Calculated properties

Formula; Symmetry; Theory; Remark; Threshold energy for direct absorption of 1 per micrometer [eV]; Computed absorption threshold measured from the band-gap energy [eV]; Threshold energy for direct absorption of 10 per micrometer [eV]; Direct absorption coefficient at 589 nm [per μm]; Limiting efficiency of a 0.5-micrometre-thick solar cell based on the direct absorption spectrum [%]
LiYSiO4; Pnma; r²SCAN shifted to the HSE06 gap; -; 7.23; 0.59; 7.86; 0.00; 0.0
Ba3CdGe2O8; P-3m1, trigonal; r²SCAN shifted to the HSE06 gap; -; 5.07; 0.21; 5.78; 0.00; 0.0
C9H15NO7S; P1; r²SCAN+rVV10 shifted to the HSE06 gap; -; 7.19; 0.27; 8.78; 0.00; 0.0
CuNb2O6 (copper niobate); C2/m, monoclinic; r²SCAN shifted to the HSE06 gap; -; 3.88; 0.31; 4.37; 0.00; 0.1
BaSr3Ti4O12; P4/mmm, tetragonal; r²SCAN shifted to the HSE06 gap; -; 3.64; 0.36; 4.00; 0.00; 0.7
NaPr3Ge4O13; P-1, triclinic; r²SCAN shifted to the HSE06 gap; 4f levels left out; 5.59; 0.33; 6.47; 0.00; 0.0
LiMnGeO4; Imma, orthorhombic; r²SCAN+U shifted to the HSE06 gap; -; 3.10; 0.18; 3.33; 0.00; 3.2
Y2Te4O11; C2/c, monoclinic; r²SCAN shifted to the HSE06 gap; -; 4.74; 0.10; 4.86; 0.00; 0.0
AlSO2Cl3; P-1, triclinic; r²SCAN+rVV10 shifted to the HSE06 gap; -; 5.46; 0.07; 5.54; 0.00; 0.0
CaMg30MnO32; P4/mmm, tetragonal; r²SCAN+U shifted to the HSE06 gap; -; 6.30; 1.94; 6.83; 0.00; 0.0
GdSeAt; Pmmn, orthorhombic; r²SCAN+rVV10 shifted to the HSE06 gap; -; 3.05; 0.25; 3.23; 0.00; 4.1
BiAlCl6; P21/c, monoclinic; r²SCAN shifted to the HSE06 gap + SOC; -; 4.26; 0.18; 4.28; 0.00; 0.0
Fe2V(PO4)3; C2/c, monoclinic; r²SCAN+U shifted to the HSE06 gap; -; 3.89; 0.47; 4.28; 0.00; 0.2
K2Ti(O2)F4·H2O; P21/c, monoclinic; r²SCAN shifted to the HSE06 gap; -; 4.52; 0.01; 4.56; 0.00; 0.0
K3PaTa2O9; P-3m1, trigonal; r²SCAN shifted to the HSE06 gap; -; 4.66; 0.32; 5.14; 0.00; 0.0
Mg2Mn2Ta2O9; P-3c1, trigonal; r²SCAN+U shifted to the HSE06 gap; -; 4.63; 0.32; 4.75; 0.00; 0.0
SrHg(SeO3)2; R-3; r²SCAN shifted to the HSE06 gap; -; 3.92; 0.33; 4.48; 0.00; 0.1
HgVO3; P-1; r²SCAN+rVV10 shifted to the HSE06 gap; -; 3.04; 0.30; 3.12; 0.00; 3.6
Ho2SiO4Se; Pbcm, orthorhombic; r²SCAN shifted to the HSE06 gap; 4f levels left out; 3.81; 0.09; 3.95; 0.00; 0.2
C18H32CuN2O16; P-1; r²SCAN+rVV10 shifted to the HSE06 gap; -; 5.58; 1.16; 6.28; 0.00; 0.0
RbPmSe2; R-3m, rhombohedral; r²SCAN+rVV10 shifted to the HSE06 gap; 4f levels left out; 3.30; 0.65; 3.39; 0.00; 1.7
Rb3GdSb2O6; P-3m1; r²SCAN shifted to the HSE06 gap; -; 4.13; 0.35; 4.44; 0.00; 0.0
MnPS3 (manganese phosphorus trisulfide); P21/c, monoclinic; r²SCAN shifted to the HSE06 gap; -; 3.45; 0.28; 3.73; 0.00; 1.4
YIn3Br6; P21/c; r²SCAN+rVV10 shifted to the HSE06 gap; -; 3.56; 0.17; 3.65; 0.00; 1.0